Computed values

r²SCAN gives Ga substituting for Cd in H2CdO2 (space group Cm) (1 in 6) a lattice constant a of 6.494 Å, a lattice constant b of 10.18 Å, a lattice constant c of 3.415 Å, a mean distance from the doped site to its 6 nearest neighbours of 2.019 Å and a change in volume per atom of -1.595 %.
r²SCAN gives a neutral hydrogen interstitial defect (H_i) in barium osmium cobalt oxide BaOsCoO6 (space group P312) (27-atom host supercell) a largest shift of a host atom of 0.237 Å.
HSE predicts that Al substituting for Ga in InGaAsSb (space group Pmn21) (1 in 8) has a substitution energy of -0.29 eV.
SCAN+rVV10 predicts that the (100) surface of BaAu2AgGa (space group I-4m2) (8.9 Å film) has a work function of 3.56 eV.
r²SCAN predicts that the (010) surface of CaNi2P4 (space group Fddd) (11.5 Å film) has a density of states within about 0.2 eV of the Fermi level of 0.409 states/eV per atom.
GW (G0W0 from r²SCAN) gives neutral antisite selenium on the tellurium sublattice (SeTe) in Ge4Se3Te (space group Pm) (32-atom host supercell) a computed widest gap near the Fermi level of 1.169 eV and a computed gap between filled and empty levels of 1.169 eV.
GAM predicts that V substituting for Mo (next to 2 S, 3 Se and 1 Te) in Mo4S2Se5Te (space group Pm) (1 in 16) (remark: doubtful: it includes the strain energy of another functional's geometry) has a substitution energy of 0.27 eV.
r²SCAN+D3(BJ) gives the (100) surface of Na3VBr6 (space group C2) (13.4 Å film) an electron affinity of 5.69 eV.